Calculations on Nb$_{6}$MoPd (Cmmm) with DFT-HSE06 yield a DOS near E$_{F}$ (about ±0.2 eV) of 0.544 states/eV per atom.
Calculations on Pd$_{5}$Ag$_{2}$Te (I4mm) (-1.2% uniaxial strain along [001]) with DFT-HSE06 yield a DOS near E$_{F}$ (about ±0.2 eV) of 0.255 states/eV per atom, a strain-induced change in total energy of 0.639 meV per atom and a stress along the uniaxial loading direction (positive for tension) of -1.136 GPa.
Calculations on RhPtCuAl$_{3}$ (Pmm2) (on the lattice of NiPtCuAl3) with optB88-vdW yield a DOS near E$_{F}$ (about ±0.2 eV) of 0.498 states/eV per atom.
With v2-sregTM, we obtain for Ti4SnSiC2 (P-6m2) (+0.5% uniaxial strain along [11-20]) a DOS near E$_{F}$ (about ±0.2 eV) of 0.408 states/eV per atom.
Calculations on Mg$_{4}$RuAg$_{3}$ (P4/mmm) with DFT-PBEsol yield a DOS near E$_{F}$ (about ±0.2 eV) of 0.569 states/eV per atom, an isotropic shear modulus μ (Hill approximation) of 33.12 GPa, a Young's modulus (Voigt–Reuss–Hill average) of 87.69 GPa, a second-order elastic constant C$_{11}$ of 99.87 GPa, a second-order elastic constant C$_{12}$ of 82.24 GPa and a second-order elastic constant C$_{13}$ of 69.41 GPa.
Calculations on Co$_{3}$PtCu (R3m) (at 2.5 GPa) with DFT-r2SCAN yield a DOS near E$_{F}$ (about ±0.2 eV) of 0.684 states/eV per atom, a DOS spin polarization near E$_{F}$ of -59.48 % and a highest spin magnetic moment among all atomic sites of 1.987 μB.
With vdW-DF, we obtain for LaSb (P4/mmm) (remark: doubtful) a DOS near E$_{F}$ (about ±0.2 eV) of 0.448 states/eV per atom and a mean Fermi speed of 3.545 10⁵ m/s.
With DFT-r2SCAN, we obtain for Nb$_{3}$Al$_{2}$Mo$_{4}$ (P$\bar{3}$m1) (-4.5% uniaxial strain along [1-100]) a DOS near E$_{F}$ (about ±0.2 eV) of 0.570 states/eV per atom, a strain-induced change in total energy of 20.23 meV per atom and a stress along the uniaxial loading direction (positive for tension) of -9.113 GPa.
With DFT-PBEsol, we obtain for TaW2Ru (Fm-3m) (on the lattice of TaW2Ag) a DOS near E$_{F}$ (about ±0.2 eV) of 0.891 states/eV per atom.
Calculations on Sc4CoCu3 (P4/mmm) with DFT-HSE06 yield a DOS near E$_{F}$ (about ±0.2 eV) of 0.516 states/eV per atom and a DOS spin polarization near E$_{F}$ of 9.57 %.
Calculations on CrB-type molybdenum monoboride (-0.5% biaxial strain in the (100) plane) with TASK yield a DOS near E$_{F}$ (about ±0.2 eV) of 0.406 states/eV per atom and a mean Fermi speed of 6.235 10⁵ m/s.
With DFT-HSE06, we obtain for Co3Zn2B2 (Cmmm) (on the lattice of Co3Al2B2) (remark: doubtful: the cell isn't fully relaxed) a DOS near E$_{F}$ (about ±0.2 eV) of 0.145 states/eV per atom, a DOS spin polarization near E$_{F}$ of 24.65 % and a highest spin magnetic moment among all atomic sites of 1.790 μB.
With TPSS, we obtain for Ta3Ru3Pd2 (Pmmm) (-2.25% biaxial strain in the (100) plane, other dimensions held) a DOS near E$_{F}$ (about ±0.2 eV) of 0.706 states/eV per atom.
Calculations on VMnCoPt (Pmmm) with DFT (LDA) yield a DOS near E$_{F}$ (about ±0.2 eV) of 0.652 states/eV per atom, a mean Fermi speed of 3.940 10⁵ m/s, a DOS spin polarization near E$_{F}$ of -8.55 %, a highest spin magnetic moment among all atomic sites of 1.574 μB, a magnetocrystalline anisotropy energy E$_{MCA}$ (positive favors an easy axis) of -0.162 meV per atom and a uniaxial magnetocrystalline anisotropy constant K$_{u}$ (positive for easy axis) of -2.216 MJ/m³.
With DFT-r2SCAN, we obtain for Zr$_{2}$InGe (P4/mmm) (on the lattice of Ti2InGe) a DOS near E$_{F}$ (about ±0.2 eV) of 0.311 states/eV per atom and a mean Fermi speed of 6.753 10⁵ m/s.
With r2SCAN+SOC, we obtain for A15 Nb$_{3}$Pt (-1% biaxial strain in the (110) plane) a DOS near E$_{F}$ (about ±0.2 eV) of 1.212 states/eV per atom, a strain-induced change in total energy of 3.699 meV per atom and a mean in-plane stress σ$_{∥}$ (positive = tensile) of -3.573 GPa.
With DFT-PBEsol, we obtain for TaNb2CN2 (P3m1) a DOS near E$_{F}$ (about ±0.2 eV) of 0.403 states/eV per atom.
With DFT-r2SCAN, we obtain for Mg2NiCd (Fm-3m) (on the lattice of Mg2NiCu) a DOS near E$_{F}$ (about ±0.2 eV) of 0.334 states/eV per atom, a mean Fermi speed of 9.414 10⁵ m/s, a second-order elastic constant C$_{11}$ of 157.5 GPa, a second-order elastic constant C$_{12}$ of 128.6 GPa, a second-order elastic constant C$_{44}$ of 83.64 GPa and a highest spin magnetic moment among all atomic sites of 0.000 μB.
With DFT-HSE06, we obtain for Sc4PdPt2Ga (R-3m) (+0.75% uniaxial strain along [0001]) a DOS near E$_{F}$ (about ±0.2 eV) of 0.468 states/eV per atom, a strain-induced change in total energy of 0.506 meV per atom and a stress along the uniaxial loading direction (positive for tension) of 1.119 GPa.
With vdW-DF2, we obtain for Ti$_{5}$Ta (Amm2) a DOS near E$_{F}$ (about ±0.2 eV) of 1.469 states/eV per atom.
Calculations on In$_{5}$AsSb$_{4}$ (R$\bar{3}$m) with DFT-r2SCAN yield a DOS near E$_{F}$ (about ±0.2 eV) of 0.608 states/eV per atom.
Calculations on Nb$_{3}$V (Cmcm) with vdW-DF2 yield a DOS near E$_{F}$ (about ±0.2 eV) of 1.474 states/eV per atom.
With WC, we obtain for HfFe$_{5}$ (F$\bar{4}$3m) (+2% biaxial strain in the (001) plane, other dimensions held) a DOS near E$_{F}$ (about ±0.2 eV) of 0.854 states/eV per atom, a DOS spin polarization near E$_{F}$ of -25.31 % and a highest spin magnetic moment among all atomic sites of 2.786 μB.
With SG4, we obtain for NbCo$_{3}$Te$_{4}$ (P$\bar{4}$3m) a DOS near E$_{F}$ (about ±0.2 eV) of 0.718 states/eV per atom, an isotropic shear modulus μ (Hill approximation) of 21.19 GPa, a Young's modulus (Voigt–Reuss–Hill average) of 56.91 GPa, a second-order elastic constant C$_{11}$ of 85.24 GPa, a second-order elastic constant C$_{12}$ of 47.77 GPa and a second-order elastic constant C$_{44}$ of 23.01 GPa.